{"formula": "Cu self-adatom on Cu(111) with 25 at.% Si in the outermost layer", "xc": "RPBE", "remark": "not checked against measurements; the added element's arrangement is assumed", "hopping barrier along the easiest diffusion direction [eV]": 0.244}
{"formula": "a single Cu adatom on one layer of pseudomorphic W on Mo(110)", "xc": "r2SCAN+rVV10", "remark": "not checked against measurements; the added element's arrangement is assumed", "hopping barrier along the easiest diffusion direction [eV]": 0.341}
{"formula": "single Si adatom on the Co(0001) surface", "xc": "r2SCAN+rVV10", "remark": "this method missed its lab check on barriers", "hopping barrier along the easiest diffusion direction [eV]": 0.100}
{"formula": "Rh self-adatom on Rh(111) with 25 at.% Bi in the outermost layer", "xc": "r2SCAN+rVV10", "remark": "not checked against measurements; the slab's magnetism may be an artefact; the added element's arrangement is assumed", "hopping barrier along the easiest diffusion direction [eV]": 0.562, "activation energy for adatom exchange with a surface atom [eV]": 0.604}